WRu5Al4 intermetallic (space group P4/mmm, #123) by PET-OMat-S (machine-learned potential) → bulk modulus 207 GPa
Cl2F4FrRu (space group P-1, #2) by PBEsol+SOC (remark: not the ground state) → largest spin moment on one atom 1.974 μB, largest orbital moment on one atom, in size 0.019 μB
Li5PS (space group P4/mmm) by DFT (r2SCAN) → formation energy -1.08 eV/atom
silver rubidium bismuth sulfide AgRbBi2S4 (space group C2, #5) by PET-OMAD-S (machine-learned potential) → volume 28.8 Å³/atom
Ag2SSe3SiZn (space group P1, #1) by DFT (PBEsol) → calculated band gap 1.06 eV
PtS3Se3Zr2 (space group P3m1, #156) by HSE06+D3(BJ) → volume 21.2 Å³/atom
ZrTaTi2 intermetallic (space group Fm-3m, #225) by TM → formation energy 0.14 eV/atom
CsGaInO4Rb (space group I-4, #82), external pressure of 9 GPa by PET-MAD-S 1.6 (machine-learned potential) → volume 16.4 Å³/atom
RuPt2 intermetallic (space group I4/mmm, #139) by DFT (PBEsol) → lowest optical phonon at the zone centre (negative if imaginary) 141.6 cm⁻¹
HfPtCu2 (space group P4/mmm) by DFT (PBEsol) → lowest optical phonon at the zone centre (negative if imaginary) 87.04 cm⁻¹
Al2Cu2SSe3 (space group C2, #5) by DFT (PBEsol) → electron effective mass 0.14 m_e
MgMn3STe3 (space group Amm2, #38) by DFT (r2SCAN) (remark: not the ground state) → lowest optical phonon at the zone centre (negative if imaginary) 36.85 cm⁻¹
AgAsCu2Te4 (space group I-42m, #121) by DFT (r2SCAN) → lowest optical phonon at the zone centre (negative if imaginary) 36.23 cm⁻¹
ordered Sn0.5Ge0.25Si0.25 (space group P3m1, #156), (11-20)-plane biaxial strain: +1.5%, cell clamped out of plane by HSE12s → calculated band gap 0.00 eV
GeInSb (space group P213, #198) by DFT (r2SCAN) → volume 27.1 Å³/atom
iron hafnium silicide Fe4HfSi3 (space group P4/mmm, #123), -2% biaxial strain parallel to (001) by DFT (PBEsol) → energy relative to the unstrained cell 12.69 meV/atom, mean in-plane stress, positive in tension -8.811 GPa